DFT results

## subsurface interstitial N under the Al-terminated NiAl(100) surface, the most weakly bound atom of an adsorbed layer of 10.6 N atoms/nm² (7 per cell), with the others left on the surface, most stable site 2.15 to 4.3 Å deep
RPBE on rescaled rev-vdW-DF2 geometries results
remark: the same calculation in rev-vdW-DF2 missed its lab check on pure metals
energy relative to N on the surface: 3.06 eV